Calculated properties

monoclinic HfO2 in No. 14, nearest-neighbor Ta_Hf–Zr_Hf pair, charge 0, spin 1/2, about C1 symmetry, nucleus: Hf with 7 O at 2.04 to 2.25 Å, 3.44 Å from the atom with the most spin by r²SCAN on HSE06 geometries (remark: hardly checked against measurements for such a metal; the isotropic part lacks core polarization) -> ¹⁷⁷Hf isotropic hyperfine parameter a_iso 6.66 MHz, dipolar ¹⁷⁷Hf hyperfine coupling constant T (A∥ = a_iso + 2T) 0.37 MHz